Simulation summary

compound  space group  system  theory  remark  result
Pb3SnSe3Te  Amm2  neutral Pb vacancy (next to 5 Se and 1 Te), 32-atom cell, from the pure elements  MS0  doubtful: it includes the strain energy of another functional's geometry  energy of formation 1.44 eV
monoclinic Au<sub>3</sub>Ag<sub>2</sub>In<sub>3</sub>  C2/m, #12  Mg<sub>In</sub> center (next to 4 Ag and 6 Au), 1 in 9  DFT-PBEsol  -  substitution energy E<sub>sub</sub> -0.83 eV
rhombohedral Hf<sub>2</sub>Te<sub>3</sub>  R-3, #148  Br<sub>Te</sub> center, 1 in 18  DFT-r2SCAN  -  a 6.985 Å; lattice constant c 19.79 Å; mean distance between the dopant and its 4 nearest neighbours 2.943 Å; relative variation of the volume per atom -0.627 %
hexagonal Ti<sub>6</sub>Ga<sub>2</sub>C  P-62m, #189  Nb<sub>Ti</sub> center (14-fold site), 1 in 18  PET-OMAD-S (machine-learned potential)  -  substitution energy E<sub>sub</sub> 0.20 eV
Mg2RhCoSb2  Ibam  -  DFT-r2SCAN  -  theoretical band gap 0.00 eV
tetragonal AgAlGeS<sub>4</sub>  I-4, #82  V<sub>S</sub>[0] center, 35-atom cell  r²SCAN+D3(BJ)+SOC  -  theoretical largest energy gap near the Fermi level 2.261 eV; theoretical ε(lowest unoccupied) − ε(highest occupied) 2.261 eV
CaHe2ZrF6  Fm-3m  (110) surface, 6.0 Å film  DFT-HSE06  -  electron affinity (EA) 1.79 eV
In5GaN6  Cm  O substituting for N (site 6 of 6), 8.33% O  DFT-HSE06  -  theoretical largest energy gap near the Fermi level 0.527 eV; theoretical ε(lowest unoccupied) − ε(highest occupied) 0.000 eV
rhombohedral ScSiSe<sub>3</sub>  R-3, #148  2D sheet, 2 layers  r²SCAN+D3(BJ)  -  average electron effective mass 0.61 mₑ
monoclinic PbSnSTe  P2<sub>1</sub>/m, #11  -  DFT-HSE06  -  theoretical minimum direct band gap 0.873 eV
2H-TaS<sub>2</sub>  P6<sub>3</sub>/mmc, #194  C<sub>S</sub> center, 1 in 16  r²SCAN+D3(BJ)  -  a 3.334 Å; lattice constant c 12.04 Å; mean distance between the dopant and its 3 nearest neighbours 2.019 Å; relative variation of the volume per atom 0.339 %
trigonal TiIrP  P31m, #157  Te<sub>P</sub> center (9-fold site), 1 in 9  DFT-r2SCAN  -  substitution energy E<sub>sub</sub> 2.83 eV
monoclinic Zr<sub>2</sub>Pt<sub>2</sub>Ga  C2/c, #15  -  r²SCAN+SOC  doubtful: it includes the strain energy of another functional's geometry  ΔH<sub>f</sub> -1.01 eV per atom
rutile CrO<sub>2</sub>(100) slab  -  6.6 Å film  DFT-PBEsol  -  theoretical band gap 0.00 eV
monoclinic ordered Sn<sub>0.25</sub>Ge<sub>0.3125</sub>Si<sub>0.4375</sub>  Cm, #8  C<sub>Si</sub> center (site 1 of 7), 1 in 14  DFT-HSE06  doubtful: it includes the strain energy of another functional's geometry  substitution energy E<sub>sub</sub> 2.35 eV
tetragonal MnAu<sub>3</sub>(100) slab  I4/mmm, #139  6.0 Å film  DFT-HSE06  -  density of electronic states g(E) within roughly 0.2 eV on either side of the Fermi level 0.332 states/eV per atom; maximum local spin moment 4.635 μB